Relaxed structures from a DFT study of In on P's site near the interface of Al2O3 on In-terminated InP(001)

They can include metastable forms and reference structures, such as a clean host or a free molecule. Learned potentials proposed many of the starting structures, and made any amorphous part.

A periodic cell (Al116H4In113O196P95, charge +4), relaxed in HSE06:
524
Lattice="11.8136 11.8136 0 -11.8136 11.8136 0 0.3338 0.4991 31.6408" pbc="T T T"
In -5.363 5.607 0.021
O -4.269 10.62 0.019
O 7.524 10.593 0.006
In -5.402 17.412 0.023
In -0.222 18.005 0.144
In -2.825 3.025 0.207
In 2.675 3.206 0.189
In -0.229 6.176 0.158
In -2.858 14.811 0.162
In 2.694 15.031 0.174
In -5.88 11.854 0.334
In 5.961 11.874 0.334
In -3.005 9.11 0.589
In 8.805 9.111 0.591
In -8.932 9.124 0.936
In 2.89 9.117 0.936
P 4.438 4.683 1.52
P 4.49 16.447 1.526
P -1.522 4.611 1.722
P -4.509 7.407 1.734
P 7.283 7.411 1.729
P -1.285 10.674 1.71
P 10.481 10.692 1.69
P -4.463 13.532 1.674
P 7.377 13.518 1.675
P -1.552 16.424 1.677
P 1.459 1.647 1.801
P 1.38 7.396 1.813
P 1.504 13.441 1.795
P 1.369 19.207 1.838
P -7.319 10.637 2.033
P 4.508 10.637 2.017
In -2.97 11.938 3.043
In -0.019 14.968 3.041
In 8.927 12.044 3.146
In -6.032 15.012 3.076
In 5.903 15.023 3.127
In 3.163 17.921 3.106
In -0.025 3.145 3.187
In 3.041 6.046 3.197
In -2.977 6.055 3.228
In -0.045 9.049 3.202
In -2.985 17.873 3.176
In -0.038 20.955 3.169
In -5.858 8.951 3.263
In 5.952 8.961 3.283
In -8.913 12.108 3.358
In 2.936 12.085 3.372
P -1.496 1.707 4.713
P -4.448 4.598 4.716
P 1.514 4.596 4.664
P -1.476 7.547 4.69
P 4.412 7.565 4.744
P -10.349 10.515 4.749
P -4.364 10.517 4.677
P 1.491 10.483 4.724
P 7.454 10.527 4.655
P -1.435 13.514 4.727
P 4.511 13.536 4.718
P -7.339 13.551 4.737
P 1.53 16.385 4.657
P -4.529 16.464 4.655
P -1.53 19.417 4.652
P -7.391 7.566 4.769
In -3.402 14.637 5.875
In 0.341 18.31 5.853
In 0.042 6.086 6.144
In -5.92 11.952 6.137
In -0.007 0.238 6.17
In -2.947 3.161 6.201
In 2.944 3.163 6.2
In -5.85 6.104 6.195
In 5.855 6.091 6.224
In -2.925 9.02 6.168
In 2.952 9.038 6.226
In -8.823 9.116 6.209
In 8.9 9.124 6.195
In -0.004 11.874 6.195
In 5.992 12.01 6.155
In 3.111 14.994 6.213
In -0.388 15.374 6.547
P 7.377 7.622 7.627
P 4.467 10.551 7.631
P 1.514 13.476 7.628
P 1.485 1.681 7.67
P -1.447 4.641 7.651
P 4.408 4.635 7.696
P -4.403 7.594 7.676
P 1.482 7.566 7.678
P -7.355 10.549 7.698
P -1.473 10.485 7.692
P 10.352 10.574 7.676
P -4.473 13.418 7.739
P 7.413 13.483 7.684
P 4.496 16.465 7.708
P 1.528 19.437 7.727
In 0.015 3.17 9.148
In -2.901 6.12 9.14
In 2.953 6.12 9.18
In 0.025 9.024 9.173
In -5.87 9.062 9.163
In 5.899 9.105 9.174
In -8.852 12.042 9.157
In -2.916 11.953 9.165
In 3.059 11.953 9.214
In 8.89 12.04 9.183
In -5.949 14.987 9.159
In 5.976 14.971 9.175
In 3.038 17.932 9.158
In 0.002 20.947 9.151
In 0.318 14.697 9.527
In -3.228 18.255 9.458
P -4.379 4.663 10.626
P 1.473 4.659 10.636
P 4.466 7.577 10.633
P 7.413 10.544 10.636
P 1.473 10.554 10.626
P -7.373 13.507 10.644
P 4.458 13.526 10.635
P 10.379 13.503 10.643
P -4.421 16.429 10.649
P 4.476 19.398 10.647
P 1.486 22.378 10.635
P -1.445 7.577 10.654
P -4.404 10.535 10.651
P -1.485 13.448 10.687
P 1.533 16.527 10.68
P -1.403 19.432 10.673
In 2.952 3.194 12.099
In -2.923 9.046 12.126
In 2.953 9.044 12.083
In -5.856 12.059 12.111
In 5.971 12.061 12.121
In 8.924 15.016 12.105
In 5.986 17.943 12.145
In 2.953 20.869 12.074
In 0.027 6.119 12.168
In 5.926 6.141 12.187
In 8.877 9.105 12.165
In 0.04 11.976 12.22
In 11.84 12.04 12.16
In -2.896 15.023 12.161
In 3.018 14.999 12.156
In 0.019 17.941 12.226
P -7.367 10.534 13.478
P 4.446 10.535 13.474
P 1.483 1.763 13.593
P -1.433 4.633 13.638
P 4.451 4.628 13.589
P -4.338 7.572 13.647
P 1.497 7.626 13.624
P 7.474 7.572 13.641
P -1.496 10.521 13.632
P 10.344 10.554 13.624
P -4.379 13.558 13.572
P 1.483 13.577 13.594
P 7.444 13.569 13.563
P 4.487 16.47 13.599
P 1.506 19.449 13.633
P -1.433 16.446 13.664
In 3.027 12.047 14.933
In -8.793 12.055 14.923
In -5.838 9.164 14.976
In 5.97 9.169 14.98
In 2.983 6.111 15.061
In -0.052 9.021 15.142
In -2.917 12.095 15.086
In 8.896 12.105 15.079
In -5.886 14.984 15.091
In 5.944 14.98 15.092
In 2.995 17.927 15.069
In -0.054 20.853 15.141
In 0.017 3.189 15.183
In -2.87 6.068 15.183
In 0.027 14.993 15.209
In -2.883 17.895 15.204
P 4.592 7.582 16.436
P 1.393 10.743 16.38
P 4.596 19.399 16.442
P 1.397 22.56 16.383
P -4.553 10.761 16.474
P 7.262 10.765 16.469
P -7.179 13.273 16.453
P 4.637 13.276 16.453
P 1.55 4.691 16.596
P 10.392 13.459 16.646
P -4.406 16.392 16.643
P 7.417 16.393 16.643
P 1.555 16.509 16.601
P -1.336 7.447 16.74
P -1.423 13.452 16.653
P -1.332 19.269 16.74
In 2.949 9.109 17.455
In 2.951 20.925 17.455
In -3.012 9.115 17.559
In 8.799 9.12 17.558
In -8.773 14.742 17.662
In 3.043 14.74 17.665
In -5.504 6.441 17.975
In 6.301 6.446 17.976
In 0.307 0.448 18.193
In 0.315 12.254 18.198
In -2.992 14.791 18.169
In 8.824 14.79 18.167
O 1.465 7.952 18.361
O 1.465 19.769 18.361
In 0.46 6.166 18.469
In -5.776 12.154 18.485
In 6.038 12.153 18.486
In 0.464 17.982 18.478
O -4.542 8.118 18.607
O 7.27 8.12 18.605
O 1.491 2.039 18.776
O 1.491 13.852 18.776
O -4.047 13.207 19.143
O 7.765 13.206 19.142
O -7.393 15.128 19.151
O 4.421 15.129 19.152
H -2.212 4.06 19.261
O -9.142 10.133 19.302
O 2.668 10.133 19.3
H -2.211 15.88 19.255
O -3.198 10.223 19.369
O 8.615 10.224 19.368
O 3.371 5.995 19.668
O -7.515 12.492 19.744
O 4.296 12.492 19.743
O 3.367 17.808 19.67
Al 1.289 8.992 19.757
O -6.187 10.263 19.812
O 5.624 10.264 19.811
Al 1.292 20.81 19.756
O 0.684 4.603 19.905
Al -4.69 9.297 19.938
Al 7.122 9.298 19.937
O 0.684 16.416 19.908
Al 4.574 4.814 20.001
O -0.415 9.344 20.012
Al 4.573 16.63 20.002
O -5.762 17.631 19.963
O 6.05 17.633 19.964
O -0.413 21.157 20.011
O -0.305 11.79 20.099
O 11.508 11.79 20.096
Al 1.099 2.922 20.24
Al 1.099 14.735 20.243
Al -1.732 10.656 20.346
Al 10.082 10.656 20.344
Al -7.858 10.844 20.322
Al 3.953 10.844 20.32
O -0.112 6.948 20.63
O -0.114 18.758 20.629
Al -7.462 14.04 20.742
Al 4.352 14.041 20.743
O -0.432 2.47 20.989
Al -3.87 13.222 20.961
Al 7.944 13.223 20.959
O -0.433 14.284 20.991
Al 3.066 6.806 21.142
O 2.246 8.323 21.098
O -5.587 13.974 21.116
O 6.227 13.976 21.115
Al 3.065 18.62 21.144
O 2.244 20.137 21.099
O 2.575 2.939 21.226
O 2.574 14.752 21.228
O -2.311 12.258 21.344
O 9.502 12.258 21.342
Al 0.423 5.499 21.394
O -4.681 8.231 21.399
O 7.132 8.23 21.397
Al 0.423 17.312 21.397
Al -5.636 6.708 21.535
Al 6.178 6.707 21.535
Al -0.878 8.338 21.512
Al -0.878 20.151 21.511
O -2.278 9.553 21.637
O -7.075 15.818 21.581
O 4.738 15.819 21.582
O -2.278 21.365 21.634
O -3.307 14.871 21.676
O 8.507 14.871 21.676
Al -0.479 12.624 21.813
Al 11.335 12.624 21.811
O -8.662 10.649 21.977
O 3.15 10.651 21.976
Al -1.583 3.257 22.117
O 2.087 5.65 22.128
O 4.521 6.918 22.139
O -4.535 11.944 22.137
O 7.278 11.945 22.135
Al -1.584 15.071 22.119
Al -5.147 15.477 22.107
Al 6.668 15.478 22.107
O 2.087 17.464 22.131
O 4.52 18.733 22.14
O -7.567 12.975 22.328
O 4.246 12.976 22.328
O -0.911 4.883 22.392
O -0.912 16.696 22.395
O -10.607 12.718 22.539
O 1.206 12.719 22.54
O -4.905 17.244 22.538
O 6.91 17.245 22.538
Al 3.038 4.078 22.593
O -1.987 7.382 22.645
Al 2.133 9.259 22.618
Al 3.04 15.893 22.595
O -1.987 19.195 22.644
Al 2.133 21.072 22.618
Al -3.378 8.565 22.707
Al 8.436 8.565 22.704
O 0.317 9.054 22.681
O 0.317 20.867 22.681
Al -5.889 12.884 22.787
Al 5.925 12.886 22.786
Al -2.897 11.498 23.018
Al 8.917 11.5 23.016
Al -8.994 12.138 22.985
Al 2.819 12.138 22.985
O -1.004 11.463 23.226
O 10.809 11.462 23.223
O -0.879 2.278 23.422
O -0.88 14.093 23.424
Al -1.572 6.015 23.642
O -5.336 14.484 23.555
O 6.477 14.485 23.555
Al -1.573 17.83 23.644
O 1.574 3.727 23.762
O 4.124 4.777 23.846
O 2.863 8.112 23.783
O 1.575 15.542 23.764
O 4.126 16.593 23.847
O 2.861 19.925 23.784
Al 0.996 2.038 23.948
Al 3.788 6.578 23.947
O -3.316 9.969 23.894
O 8.498 9.969 23.89
Al 0.996 13.853 23.948
Al 3.789 18.393 23.948
Al -0.065 10.222 23.976
Al -0.066 22.036 23.975
O -4.253 7.692 24.058
O 7.561 7.692 24.055
Al -4.53 5.976 24.218
O 1.766 10.345 24.22
O -3.042 12.912 24.166
O 8.771 12.914 24.163
Al -4.536 17.791 24.218
O 1.765 22.159 24.22
O -2.88 5.166 24.437
O -2.883 16.98 24.437
O -9.073 13.079 24.517
O 2.741 13.081 24.516
O -0.107 6.364 24.586
O -5.725 12.251 24.555
O 6.088 12.253 24.553
O -0.105 18.176 24.585
Al -4.543 13.549 24.791
Al 7.27 13.55 24.79
Al 1.155 5.097 24.871
O 5.236 6.81 24.934
Al 1.157 16.911 24.874
O 5.233 18.625 24.941
Al -1.571 13.434 25.088
Al 10.242 13.433 25.086
Al 2.387 8.996 25.239
Al 2.386 20.811 25.24
Al -3.664 8.943 25.333
Al 8.15 8.944 25.328
O 0.208 1.436 25.41
O 2.602 5.929 25.393
O -0.835 9.554 25.41
O 0.208 13.252 25.411
Al -6.816 16.522 25.391
Al 4.999 16.529 25.393
O -5.05 16.596 25.416
O 6.766 16.599 25.418
O 2.605 17.74 25.397
O -0.835 21.366 25.409
O 6.33 9.582 25.648
O -5.484 9.581 25.653
O -2.383 7.566 25.776
O -2.381 19.377 25.769
Al -3.337 4.102 25.895
Al -0.447 7.77 25.872
Al -3.34 15.915 25.892
Al -0.446 19.584 25.869
O -1.655 3.298 25.954
Al -5.828 11.271 26.013
Al 5.984 11.272 26.009
Al -8.194 13.316 26.034
Al 3.621 13.32 26.031
O -1.655 15.112 25.957
Al -6.426 8.161 26.097
Al 5.39 8.161 26.09
O -7.29 14.902 26.118
O 4.523 14.908 26.119
O -4.059 14.292 26.263
O 7.754 14.293 26.262
O 1.249 8.327 26.371
O -8.091 8.81 26.353
O 3.724 8.807 26.351
O 1.248 20.137 26.371
O 0.996 4.31 26.466
O -2.118 12.256 26.498
O 9.694 12.252 26.492
O 0.998 16.125 26.471
O -7.315 11.909 26.71
O 4.497 11.911 26.707
O 8.613 9.676 26.948
Al -1.539 10.498 26.888
Al 10.274 10.498 26.888
Al 0.691 1.004 27.009
O -3.202 9.681 26.953
Al 0.694 12.819 27.007
Al 2.61 5.125 27.125
O 4.5 5.414 27.072
Al 2.615 16.938 27.127
O 4.505 17.229 27.079
Al -0.454 3.593 27.228
O -0.679 6.525 27.182
Al -2.434 6.588 27.235
O 0.231 11.192 27.229
Al -0.453 15.41 27.23
O -0.68 18.334 27.177
Al -2.435 18.4 27.227
O 0.229 23.003 27.228
O -5.222 7.525 27.33
O 6.59 7.523 27.324
O -9.489 13.338 27.285
O 2.326 13.344 27.283
O -3.136 5.001 27.443
O -4.971 12.069 27.38
O 6.842 12.069 27.374
O -3.141 16.815 27.438
Al -3.449 13.028 27.571
Al 8.366 13.023 27.567
Al 2.615 8.148 27.746
Al 2.615 19.964 27.748
Al -7.029 15.542 27.873
Al 4.791 15.544 27.875
O -0.346 2.007 28.058
O 1.988 6.472 28.111
O -0.342 13.824 28.062
O 1.992 18.285 28.112
Al 5.575 6.361 28.307
Al 7.832 8.748 28.32
Al -3.981 8.753 28.325
Al 5.582 18.174 28.313
O 3.042 3.864 28.379
O -0.927 9.363 28.39
O 3.045 15.679 28.385
O -0.929 21.176 28.391
Al 0.336 6.119 28.523
O 4.234 7.706 28.523
Al -6.512 12.312 28.469
Al 5.304 12.313 28.466
Al 0.339 17.936 28.514
O 4.236 19.522 28.524
O -6.988 13.986 28.602
O 4.828 13.987 28.6
O -5.615 16.446 28.621
O 6.208 16.443 28.624
O -2.863 7.379 28.704
O 8.707 14.427 28.746
O -2.862 19.186 28.697
O -0.171 4.442 28.807
O 2.006 9.582 28.833
Al 0.398 10.404 28.765
O -3.121 14.434 28.754
O -0.169 16.26 28.813
O 2.001 21.396 28.833
Al 0.392 22.223 28.769
Al -8.806 13.82 28.904
Al 3.011 13.819 28.901
Al -3.898 16.006 28.892
Al 7.929 15.999 28.9
O -5.357 9.707 29.008
O 6.456 9.707 28.995
O -2.781 12.021 29.029
O 9.029 12.014 29.024
O -8.18 12.018 29.283
O 3.631 12.021 29.277
Al -1.381 13.069 29.361
Al 10.418 13.081 29.364
Al 5.262 8.595 29.648
Al -1.629 8.309 29.689
Al -6.553 8.594 29.653
Al -1.636 20.12 29.685
O -0.197 7.091 29.804
Al 7.752 10.989 29.847
O -0.181 18.918 29.795
O -3.084 9.46 29.883
O 8.727 9.453 29.876
Al -8.796 10.564 29.927
Al 3.023 10.566 29.926
Al -4.054 10.996 29.856
O -0.15 11.75 29.853
O -5.484 12.153 29.946
O 6.328 12.154 29.942
O -0.156 23.569 29.854
O -5.746 7.045 30.005
O 6.072 7.048 29.997
O 1.706 2.186 30.141
Al 0.481 3.47 30.148
O 1.708 14.001 30.144
Al 0.484 15.284 30.149
O -3.707 4.741 30.631
O -3.725 16.556 30.627
O -0.978 2.471 30.73
O -7.626 9.465 30.695
O 4.194 9.468 30.691
O -0.975 14.279 30.729
H -7.541 14.739 30.91
H 4.277 14.752 30.884
O 1.216 4.695 31.205
O 1.214 16.503 31.223
O -9.75 10.865 31.372
O 2.077 10.876 31.372
O -1.337 8.285 31.48
O -1.365 20.063 31.481
In -11.079 12.444 31.634
In 0.748 12.442 31.624
